[GGA-PBE] alpha-germanium nitride, neutral nitrogen self-interstitial, Ge-rich case, periodic cell with 28 atoms: E_f = 4.15 eV
[DFT-LDA] montroydite (mercuric oxide) (Pnma, no. 62), neutral mercury self-interstitial, Hg-rich case, periodic cell with 32 atoms (remark: doubtful: it includes the strain energy of another functional's geometry): E_f = 1.71 eV